DFT results

InGaSnF6 (space group P3m1), holes | r²SCAN with spin–orbit coupling | Seebeck coefficient at 900 K and a carrier concentration of 1e+18 cm⁻³ 822 μV K⁻¹ | Seebeck coefficient at 900 K and a carrier concentration of 1e+19 cm⁻³ 624 μV K⁻¹ | Seebeck coefficient at 900 K and a carrier concentration of 1e+20 cm⁻³ 425 μV K⁻¹ | Seebeck coefficient at 900 K and a carrier concentration of 1e+21 cm⁻³ 224 μV K⁻¹
Bi$_{3}$InS$_{6}$ (space group Cmc2$_{1}$, #36) | r²SCAN and r²SCAN+rVV10 (remark: signs depend on the cell's orientation) | lattice contribution to the linear electro-optic coefficient r$_{42}$ -12.7 pm/V | lattice contribution to the linear electro-optic coefficient r$_{51}$ -8.39 pm/V | lattice contribution to the linear electro-optic coefficient r$_{33}$ 7.10 pm/V | lattice contribution to the linear electro-optic coefficient r$_{13}$ -7.10 pm/V | lattice contribution to the linear electro-optic coefficient r$_{23}$ -4.38 pm/V
Zn$_{4}$TeSe$_{3}$ (space group P$\bar{4}$3m, #215), negative charge carriers (e⁻) | r²SCAN with spin–orbit coupling | peak thermoelectric power factor per relaxation time at 300 K 1.4 ×10¹⁰ W/(m K² s) | peak thermoelectric power factor per relaxation time at 600 K 3.9 ×10¹⁰ W/(m K² s) | peak thermoelectric power factor per relaxation time at 900 K 7.0 ×10¹⁰ W/(m K² s)
RbGeIO$_{6}$ (space group P312, #149) | HSE06 | electronic part of the relative permittivity (ε$_{el}$) 2.79 | refractive index 1.67 | refractive index anisotropy (Δn) 0.212 | sub-bandgap reflectance 0.063 | electronic part of the polarisability (α$_{el}$) 12.6 Å³ per formula unit